| compound | space group | system | theory | remark | result |
|---|---|---|---|---|---|
| tetragonal Au<sub>4</sub>Sn | I4/m, tetragonal | - | DFT-HSE06 | - | formation energy per atom -0.03 eV per atom |
| Zr3Ti3Sn2Ge | P-62m | - | DFT-PBEsol | - | formation energy per atom -0.66 eV per atom |
| CsGeTaS5 | P-1 | - | DFT-r2SCAN | - | directional harmonic mean hole mass ⟨1/m<sub>h</sub>*⟩⁻¹ 1.119 m₀ |
| tetragonal ordered Al<sub>2</sub>Sn<sub>0.5</sub>Ge<sub>0.5</sub>Te | I-4, tetragonal | uniaxially strained by +1.2% along [110] | MACE-MPA-0 (machine-learned potential) | - | strain energy 0.717 meV/atom; uniaxial stress σ (positive in tension) 0.659 GPa |
| orthorhombic TiNb<sub>11</sub> | Immm, orthorhombic | - | DFT-PBEsol | - | density of states within about 0.4 eV of the Fermi energy 1.432 states/eV per atom |
| monoclinic Y<sub>2</sub>Mn<sub>2</sub>CSi<sub>2</sub> | C2/m, monoclinic | treated as non-magnetic | MS-PBEl | doubtful: it includes the strain energy of another functional's geometry | energy difference ΔE with respect to the ferromagnetically initialised state 87.77 meV per Mn atom |
| monoclinic Ba<sub>4</sub>PbSeI<sub>2</sub> | P2/m, monoclinic | -3% (001) biaxial strain | DFT-PBEsol | - | optical reflectivity at a wavelength of 589 nm 23.45 %; n(589 nm) 2.318; extinction coefficient k at 589 nm 1.050; n(193 nm) 1.604; extinction coefficient k at 193 nm 1.511 |
| V2CrFe | Fm-3m | +4.5% shear strain between [110] and [001] | DFT-r2SCAN | - | theoretical band-gap energy 0.00 eV |
| orthorhombic C<sub>2</sub>H<sub>6</sub>Br<sub>5</sub>SeTa | Cmc2<sub>1</sub>, orthorhombic | +1.6% (100) biaxial strain | DFT (LDA) | - | theoretical E<sub>g</sub> (direct) 1.896 eV |
| hexagonal GaB<sub>2</sub> | P6/mmm, hexagonal | - | MACE-MPA-0 (machine-learned potential) | - | elastic stiffness constant C<sub>44</sub> 16.03 GPa; ν<sub>H</sub> 0.389 |
| Co1 Mn1 Nb1 Si2 | I-4m2, tetragonal | - | MACE-MPA-0 (machine-learned potential) | not the ground state | G<sub>H</sub> 86.71 GPa; Hill Young's modulus E<sub>H</sub> 225.4 GPa; elastic stiffness constant C<sub>11</sub> 273.2 GPa; elastic stiffness constant C<sub>12</sub> 135.8 GPa; elastic stiffness constant C<sub>13</sub> 151.5 GPa; elastic stiffness constant C<sub>33</sub> 266.3 GPa |
| triclinic ordered Zr<sub>0.5</sub>Ti<sub>1.5</sub>B | P-1, triclinic | -1.5% (100) biaxial strain | r²SCAN+D3(BJ)-ATM | - | density of states within about 0.4 eV of the Fermi energy 0.664 states/eV per atom; strain energy 6.811 meV/atom; mean biaxial stress (tension positive) -5.376 GPa |